First-principles data

Calculations on a C atom (in C2H4; bonded to 2 H and C, and to Si of the surface) of reacted C2H4 (inserted into a surface Ge-Si bond) on Si₀.₅Ge₀.₅(100) slab with one Si-bound OH and one Ge-bound H per dimer, alternating between the two sides of the row (coverage 0.82 per nm²) with r2SCAN ΔSCF on r2SCAN+rVV10 geometries (remark: not checked against measurements; one random arrangement of the alloy; other products may be lower) yield a core-level C 1s binding-energy shift (relative to C bonded to 2 H and C in gaseous C2H4) of -2.40 eV, an initial-state part of the C 1s shift (relative to C bonded to 2 H and C in gaseous C2H4) of 0.02 eV and a final-state (screening) part of the C 1s shift (relative to C bonded to 2 H and C in gaseous C2H4) of -2.42 eV.
Calculations on Be on C's site in C in Fd-3m (charge -1, spin 1/2, about C3v symmetry, nucleus: C with 4 C at 1.53 to 1.55 Å, 4.02 Å from the atom with the most spin, mean of 3 alike) with r2SCAN on HSE06 geometries yield a net spin on the atom (in its Voronoi cell) of 0.019 electrons.
With ωB97M-V/SMD//B3LYP-D4 with no outer waters, we obtain for aqueous [In(C2H3O2)3(H2O)3] (octahedral, singlet, ligand bound by 3 carboxyl O; ligand, in any protonation state: acetate) a Wiberg bond order from In to the ligand's carboxyl O of 0.39 and a Wiberg bond order from In to water of 0.30.
With r2SCAN+rVV10, we obtain for the etch step *NH + HF(g) → F (on 1 Ti) + *NH-H (HF splitting its H-F bond) on TiN(111), with a full layer of NH in the places of the next N (0.93 nm² cell) (remark: a surface atom is also pulled from its site) a zero-point correction to the reaction energy (from the separated reactants to the product) of 0.13 eV.
Calculations on the NH₃ adsorbate on the Mo(321) slab with a pre-existing adlayer of 2.4 Cp rings/nm² (1.67 nm² cell) with rev-vdW-DF2 (remark: this method missed its lab check on clean surfaces; the layer has a lower arrangement that the search missed) yield an adsorption energy (negative if bound) of -0.68 eV.
Calculations on the etch step (*NH)2(*O)SiF + HF(g) + NH3(g) → (*NH)2SiF2 + *OH + NH3(g) (HF breaking the Si-O back bond, with NH3 as the proton's relay; NH in place of two of the site's O neighbours) on α-cristobalite SiO2(101) with 4.9 single silanols per nm² (1.63 nm² cell) with r2SCAN+rVV10 (remark: the saddle covers only a later part of the step) yield a Si-F distance at the transition state (a bond that the reaction forms) of 2.61 Å, a N-H distance at the transition state (a bond that the reaction forms) of 1.03 Å, a O-H distance at the transition state (a bond that the reaction forms) of 2.05 Å, a F-H distance at the transition state (a bond that the reaction breaks) of 5.74 Å, a N-H distance at the transition state (a bond that the reaction breaks) of 1.03 Å and a Si-O distance at the transition state (a bond that the reaction breaks) of 1.67 Å.
With PBEsol on rescaled r2SCAN geometries, we obtain for Bᵢ migration in O₂Ru in P4₂/mnm, tetragonal (remark: not checked against measurements; run without spin, though r2SCAN would give the crystal moments) a migration barrier for diffusion in three dimensions (without zero-point energy) of 2.31 eV and a migration barrier for diffusion in three dimensions (with zero-point energy from r2SCAN) of 2.26 eV.
With PBEsol (partly with r2SCAN force constants) + T-matrix and Boltzmann transport, we obtain for an arsenic substitutional on oxygen in baddeleyite-type HfO₂ (threefold O site, charge +1, As relaxed off the site, like an interstitial beside a vacancy, no free-carrier scattering, 1e20 defects/cm³) (remark: the same calculation in r2SCAN missed its lab check on dopants that give free carriers; the host's anharmonic force constants fit less well than usual) a mean phonon-defect scattering rate from the mass change alone (1.5 THz) of 0.19 ns⁻¹, a mean phonon-defect scattering rate from the mass change alone (2 THz) of 0.82 ns⁻¹, a mean phonon-defect scattering rate from the mass change alone (3 THz) of 21 ns⁻¹, a mean phonon-defect scattering rate from the mass change alone (4 THz) of 13 ns⁻¹, a mean phonon-defect scattering rate from the mass change alone (6 THz) of 26 ns⁻¹ and a mean phonon-defect scattering rate from the mass change alone (8 THz) of 45 ns⁻¹.
With ωB97M-V//ωB97X-D3(BJ), we obtain for the gas-phase abstraction Ga(CH3)3 + CF3 → Ga(CH2)(CH3)2 + CHF3 (remark: this method missed its lab check on activation energies) an activation enthalpy at 298 K (from separated reactants, doublet path) of 28.5 kJ/mol.
With DD-PBE0 on HSE06 geometries, we obtain for a gallium substitutional on aluminum neighboring a lithium substitutional on aluminum in wurtzite AlN in P6₃mc, hexagonal (charge +1, spin 3/2, about Cs symmetry, nucleus: Ga with 4 N at 1.92 to 1.96 Å, part of the defect, 3.8 Å from the atom with the most spin) (remark: the isotropic part lacks core polarization) an isotropic ⁶⁹Ga hyperfine coupling a of -32.1 MHz and an axial ⁶⁹Ga hyperfine coupling b (A∥ = a + 2b) of 1.55 MHz.
Calculations on a PKA on the W sublattice of Se₂W (2H polytype, bonded to 6 Se, 150-atom cell at 0 K, at r2SCAN+rVV10's lattice, kicked about 3° off [10-10], 65° from pointing at a bonded neighbour, on a line that passes 1.5 Å from the W atom 2.9 Å ahead, one trajectory after a recoil of 29.7 eV) with HSE06 on r2SCAN geometries (remark: not checked against measurements) yield a potential energy over the perfect crystal's (at the trajectory's highest frame) of 26.66 eV.
Calculations on a free-standing 1.14 nm thick (001) film of TaP in I41md (8 atomic layers, unlike faces with the top one Ta-terminated, with 9 H atoms/nm² adsorbed in an ordered layer on the top face, 300 K, current along the more conductive in-plane <100> axis, by projection on atomic spheres) with r2SCAN yield a share of the ballistic conductance (on the adsorbed H) of 0.2 %, a share of the ballistic conductance (layer 1 from the top, Ta) of 42.2 %, a share of the ballistic conductance (layer 2 from the top, P) of 1.6 %, a share of the ballistic conductance (layer 3 from the top, Ta) of 17.7 %, a share of the ballistic conductance (layer 4 from the top, P) of 2.1 % and a share of the ballistic conductance (layer 5 from the top, Ta) of 15.9 %.
With TASK, we obtain for S_O near the a-HfO₂/monolayer MoS₂ interface (1.2 Å into the amorphous HfO2 from interface 1, at a site bonded to 3 Hf) (remark: one site in one model; a metastable level in HSE06; the glass itself may hold the carrier; includes a wider rearrangement of the stack; the same calculation in HSE06 missed its lab check) a transition level above valence band of monolayer MoS2 (+2/0) of 0.66 eV and a transition level above valence band of monolayer MoS2 (+1/0) of 0.51 eV.
Calculations on a surface Ga atom (bonded to 4 N, and to Al of the adsorbate; 1.1 Å below the adsorbate-free surface's top heavy atom) beside reacted AlCl3 (split into AlCl2 (on Ga and N) and Cl (on Ga)) on bare, unpassivated (101̄0) GaN (coverage 1.01 per nm²) with PBEsol ΔSCF on r2SCAN+rVV10 geometries (remark: its lab check passed, but had no case like this; other products may be lower) yield a core-level Ga 2p3/2 binding-energy shift (relative to the substrate's own line) of 0.20 eV.
With r2SCAN, we obtain for GaSb (F-43m) with Be on 1.56% of the Ga sites (2.7×10²⁰ cm⁻³) (periodic array of neutral dopants, at the undoped r2SCAN+rVV10 lattice) (remark: not checked against measurements) a theoretical change in the band gap from the dopants' lattice strain alone of 0.033 eV.
Calculations on a surface O atom (bonded to H and Ti, and to B of the adsorbate; donating an H bond to O; 0.1 Å below the adsorbate-free surface's top heavy atom) beside intact adsorbed BF3 on OH-terminated anatase TiO₂(001) (4.7 terminal OH nm⁻²) (coverage 0.78 per nm²) with PBEsol ΔSCF on r2SCAN+rVV10 geometries (remark: its lab check passed, but had no case like this; the real surface's full reconstruction is left out) yield a core-level O 1s binding energy (from the vacuum level of the adsorbate-free surface, calibrated to one measured line) of 537.39 eV and a core-level O 1s binding-energy shift (relative to the substrate's own line) of 1.71 eV.
With transition-state theory on RPBE with PBEsol's prefactor, we obtain for a single In adatom at a close-packed step of Rh(100) (remark: the same calculation in r2SCAN+rVV10 missed its lab check on barriers) a rate per path of descending the step by a hop (25 °C) of 550 s⁻¹, a rate per path of descending the step by a hop (100 °C) of 52000 s⁻¹, a rate per path of descending the step by a hop (250 °C) of 9.1e+06 s⁻¹ and a rate per path of descending the step by a hop (400 °C) of 1.6e+08 s⁻¹.
Calculations on an ordered monolayer of the alcohol C8H18O (R-OH → RO* + H*, R = octyl, H* on a surface anion) on bare rutile GeO2(110) (4.2 molecules per nm², 3 per cell) with BEEF-vdW on rev-vdW-DF2 geometries (remark: not checked against measurements; sensitive to the slab's thickness; protons moved, so the layer isn't quite the equation's product) yield a reaction energy per molecule (from the uncoated surface and the gas, negative if favourable) of -1.30 eV.
Calculations on a single Ta adatom at an A step (with a square microfacet) of Au(111) with r2SCAN+rVV10 (remark: this method missed its lab check on metal adatoms; one such structure, met by chance) yield an adsorption energy from the free atom, once it has entered or rearranged the surface of -7.993 eV.
With r2SCAN+rVV10 with HSE06 band edges, we obtain for Ag on Mo's site in 3R-MoS2 in R3m (remark: a charge may not be stable) a highest stable charge of 1 e.
With harmonic transition-state theory on r2SCAN+rVV10//rev-vdW-DF2, we obtain for the reaction RuH(PF3)4* → Ru(PF3)4* + H* on Ru(0001) (remark: the same calculation in rev-vdW-DF2 missed its lab check on barriers) a log10 of the backward rate constant in s⁻¹ (300 °C, per site at unit coverages) of 9.3.
Calculations on the reactant complex of the gas-phase insertion SnCl2 + SiCl2 → Sn(SiCl3)Cl (singlet) with ωB97X-D3(BJ) yield a Sn-Cl distance (bond that the reaction breaks) of 2.61 Å, a Sn-Cl Mayer bond order (bond that the reaction breaks) of 0.49, a Sn-Si distance (bond that the reaction forms) of 3.42 Å, a Sn-Si Mayer bond order (bond that the reaction forms) of 0.02, a Si-Cl distance (bond that the reaction forms) of 2.30 Å and a Si-Cl Mayer bond order (bond that the reaction forms) of 0.72.
Calculations on polar orthorhombic (Pca21) HfO2 with Ba on 6.25% of the cation sites and compensating vacancies on 3.12% of the O sites ((111) film at +2% biaxial strain, one quasi-random Hf30Ba2O62 cell, uniform polarization reversal through the tetragonal structure) with r2SCAN+rVV10 (remark: not checked against measurements; the tetragonal structure is distorted; the reversed state isn't stable) yield a barrier to reach the tetragonal phase of 34.1 meV per formula unit.
Calculations on an O atom (bonded to 1 In, 1 Ga and 1 Zn at 1.80 to 2.39 Å) in a-In–Ga–Zn–O with cation ratio In:Ga:Zn = 1:4:1 (defect-free, quenched sample 8) with LAK on r2SCAN geometries (remark: such values missed their lab check; a learned potential made the glass; the sign means little, as η is near 1) yield a quadrupole coupling C_Q of ¹⁷O of 4.79 MHz.